First-principles data

NH3 on Si-terminated NbSi2(10-12) by RPBE//rev-vdW-DF2 (remark: the same calculation in rev-vdW-DF2 missed its lab check) => adsorption energy (negative if bound) -0.46 eV
gas-phase dissociation CoCp(C2H4)2 → Co(C2H4)2 + Cp by r2SCAN-D4//ωB97X-D3(BJ) (remark: not checked against measurements; the double hybrid and the other functionals disagree) => bond dissociation energy at 0 K 2.96 eV
single Cu interstitial in a-C:H with 36% H content, in charge state 0, mean value across supercells by PBEsol on r2SCAN geometries (remark: not checked against measurements; the glass is a bond-switching model) => barrier to migrate 10 Å from its lowest site 2.01 eV
the reaction CH3C(CH)CH2* → CH3CCH* + CH2* on Cu(111) by harmonic transition-state theory on RPBE//rev-vdW-DF2 => log10 of the forward rate constant in s⁻¹ (200 °C) -3.1, log10 of the forward rate constant in s⁻¹ (300 °C) -0.3, log10 of the forward rate constant in s⁻¹ (400 °C) 1.7, log10 of the backward rate constant in s⁻¹ (300 °C, per site at unit coverages) 7.4
interstitial O2 molecule in amorphous In-Ga-Zn oxide (In:Ga:Zn = 4:2:3), at a site beside a void where it rests at charge 0 as a triplet O2 molecule, with O bonded to Zn at 2.35 Å, and O bonded to Zn at 2.41 Å by HSE06 hybrid DFT (remark: a learned potential made the glass; not checked against measurements, and a related check on crystals missed; one site in one model) => effective correlation energy U 0.70 eV
an isolated pair of neutral H and Sb atoms, lowest electronic state found, classical scattering by the repulsive part of the potential, Sb striking H at rest, by laboratory energy by scalar-relativistic r2SCAN (remark: not checked against measurements) => nuclear stopping cross section (at 12179 eV) 235 eV Å², nuclear stopping cross section (at 36538 eV) 328 eV Å², nuclear stopping cross section (at 121794 eV) 404 eV Å², nuclear stopping cross section (at 365381 eV) 389 eV Å²
clean RuAl(110) surface, surface Al atom (bonded to 6 Ru and 4 Al, and to Ru of the adsorbate; level with the adsorbate-free surface's top heavy atom; one of 2 alike) beside reacted Ru(EtCp)2 (split into C14H17Ru (on Al and Ru) and H (on Ru)), coverage 1.00 × 10¹⁴ cm⁻² by RPBE ΔSCF on r2SCAN+rVV10 geometries (remark: its lab check passed, but had no case like this; its calibration, in a metal, may not carry over; other products may be lower) => core-level Al 2p3/2 binding energy (from the Fermi level, calibrated to one measured line) 72.14 eV
gaseous Zr(NMe2)(OiPr)3 by PBE0-D3(BJ) => dipole moment 0.54 D, HOMO energy -5.97 eV, computed HOMO-LUMO gap 5.70 eV, zero-point energy 983.2 kJ/mol, standard entropy at 298 K 702 J/(mol K), harmonic wavenumber of the strongest infrared band 1196 cm-1
V_O defect in a stack of a-SiO2 sandwiched between Pt(111) electrodes, in a-SiO2, 3.8 Å from the outermost atomic plane of the electrode at interface 1, coordinated by 2 Si, 9.9×10¹³ cm⁻² by LAK (remark: one site in one model; run without spin) => number of Bader electrons that the electrode gains from the defect -0.01
the reaction RuH2(PF3)4(g) + SiH3CH3(g) → RuSi(s) + 4 PF3(g) + 2 H2(g) + CH4(g) by RPBE//rev-vdW-DF2 (remark: this method missed its lab check, putting depositions too far uphill) => electronic reaction energy 0.13 eV, reaction free energy with each gas at 1 bar (200 °C) -3.47 eV, reaction free energy with each gas at 1 bar (300 °C) -4.15 eV, reaction free energy with each gas at 1 bar (400 °C) -4.83 eV
gaseous GaH2(NH2), name: amidodihydridogallium by ωB97M-V//ωB97X-D3(BJ) => vertical ionization energy 9.80 eV
clean Si(001)-2x1, one Ga in the nearest non-bonded like site of the top layer, reaction SiH2Cl2(g) → SiHCl2* + H* (dissociative adsorption) at the two atoms of one dimer (bare Si and bare Si), A = 2.36 nm² per surface cell by r2SCAN+rVV10 => zero-point correction to the activation barrier (from the adsorbed state) -0.02 eV, zero-point correction to the transition-state energy (relative to the separated reactants) -0.01 eV, zero-point correction to the adsorption energy before reaction 0.01 eV, zero-point correction to the reaction energy (from the separated reactants to the product) 0.02 eV
loss of one I atom from adsorbed TiI4 to the Si/Ti-terminated Ti5Si3(0001) surface, leaving TiI3* and I* by r2SCAN+rVV10//rev-vdW-DF2 (remark: this method puts whole depositions too far uphill; run without spin, with rev-vdW-DF2's change with spin added; the program warned about an electronic state) => reaction energy (each species adsorbed separately) -2.31 eV
aqueous cleavage of the Si-Si bond of Si(NH2)3-SiH3 (a cluster model of silicon-rich nitride) by HF, 3 additional explicit water molecules, 1 M etchant, associative mechanism by DLPNO-CCSD(T)/CBS//B3LYP-D4 plus ωB97M-V/SMD solvation (remark: this method missed its lab check) => Gibbs energy of the reactant complex relative to the separated reactants (25 °C) 9.7 kJ/mol, Gibbs energy of the first transition state relative to the separated reactants (Si-O forms, 25 °C) 29.5 kJ/mol, Gibbs energy of the first intermediate relative to the separated reactants (adduct, 25 °C) 4.5 kJ/mol, Gibbs energy of the second transition state relative to the separated reactants (2 H transfers, 25 °C) 26.0 kJ/mol, Gibbs energy of the second intermediate relative to the separated reactants (adduct, 25 °C) -4.9 kJ/mol, Gibbs energy of the third transition state relative to the separated reactants (2 H transfers, 25 °C) 13.1 kJ/mol
amorphous SiO_x network with stoichiometry x = 1.75 (represented by Si40O70), one H2O molecule, bottleneck of one cell, ring = 7 Si + 6 O, d(bottleneck center–nearest atom) = 2.37 Å in the unperturbed host, guest–host d_min = 1.94 Å for H···O by r2SCAN on r2SCAN+rVV10 geometries (remark: not checked against measurements; the glass is a bond-switching model) => barrier to permeation (highest point of the easiest path through the glass, relative to the free gas) 0.14 eV, barrier to diffusion (highest point of the easiest path through the glass, relative to the lowest site) 0.58 eV
hydroxylated α-cristobalite SiO2(101) (single silanols, 4.9 OH/nm²), N atom (in C9H16HfN2; bonded to 2 C and Hf; accepting an H bond from O) of the adsorbed product of the step O-Hf(C5H5)(NMe2)2* + H → O-Hf(C5H5)(NMe2)(NMeCH2)* + H2 (earlier: HfCp(NMe2)3 binds at O-H and loses NMe2 as HNMe2), coverage 0.61 × 10¹⁴ cm⁻² by HSE06 ΔSCF on r2SCAN+rVV10 geometries (remark: its lab check passed, but had no case like this; the product may have lower forms) => core-level N 1s binding energy (from the vacuum level of the adsorbate-free surface, calibrated to one measured line) 403.57 eV